Within r²SCAN+rVV10, Tl2Al(BO3)3 [C2/c] is found to have a density-of-states mass of the electrons of 0.56 mₑ, a density-of-states mass of the holes of 5.69 mₑ, an electrons' least distance to the next band, among the states near their edge of 0.75 eV, an electron mass in the lightest direction of 0.46 mₑ, an electron mass in the heaviest direction of 0.86 mₑ and a distance from the electrons' edge to the other spin's of 0.00 eV.

Within DFT (r2SCAN), triclinic Li₃Zn₂Be₂Al₃S₁₀ [P1] is found to have a density-of-states mass of the electrons of 0.45 mₑ, a density-of-states mass of the holes of 1.93 mₑ, an electrons' least distance to the next band, among the states near their edge of 0.15 eV, an electron mass in the lightest direction of 0.29 mₑ, an electron mass in the heaviest direction of 0.76 mₑ and a distance from the electrons' edge to the other spin's of 0.00 eV.

Within a calculation of effective masses (r²SCAN on HSE06's structure, without spin-orbit coupling), trigonal ZnGeN₂ [P3m1] is found to have a density-of-states mass of the electrons of 0.17 mₑ, a density-of-states mass of the holes of 3.76 mₑ, a mean hole mass of 0.73 mₑ, an electrons' least distance to the next band, among the states near their edge of 3.73 eV, an electron mass in the lightest direction of 0.18 mₑ and an electron mass in the heaviest direction of 0.18 mₑ.

triclinic Sr₄Sm₄Ga₃AlO₁₆ [P1̄] was studied in DFT (r2SCAN), where its density-of-states mass of the electrons equals 0.70 mₑ, its density-of-states mass of the holes equals 4.75 mₑ, its mean hole mass in r2SCAN equals 1.84 mₑ, its electrons' least distance to the next band, among the states near their edge equals 0.18 eV, its electron mass in the lightest direction equals 0.57 mₑ and its electron mass in the heaviest direction equals 1.00 mₑ.

Within r²SCAN+rVV10, without spin-orbit coupling, at 300 K, BaPbS2 [R-3m] is found to have a density-of-states mass of the electrons of 0.36 mₑ and a density-of-states mass of the holes of 1.30 mₑ.

Within a calculation of effective masses (r²SCAN on HSE06's structure, without spin-orbit coupling), hexagonal SiC [P6cc] is found to have a density-of-states mass of the electrons of 0.49 mₑ, a density-of-states mass of the holes of 2.84 mₑ, an electrons' least distance to the next band, among the states near their edge of 0.53 eV, an electron mass in the lightest direction of 0.27 mₑ, an electron mass in the heaviest direction of 0.69 mₑ and a distance from the electrons' edge to the other spin's of 0.00 eV. When SiC (α, wurtzite, P63mc) is measured, the electron mass is 0.6 m_e.

Within r²SCAN+rVV10, without spin-orbit coupling, at 300 K, NaAcS2 [R-3m] is found to have a density-of-states mass of the electrons of 1.37 mₑ and a density-of-states mass of the holes of 6.81 mₑ.

NaCl-type NaH was studied in r²SCAN+rVV10, where its density-of-states mass of the electrons equals 1.54 mₑ, its density-of-states mass of the holes equals 6.37 mₑ, its electron mass in the lightest direction equals 0.48 mₑ, its electron mass in the heaviest direction equals 0.48 mₑ, its distance from the electrons' edge to the other spin's equals 0.00 eV and its hole mass in the lightest direction equals 1.56 mₑ.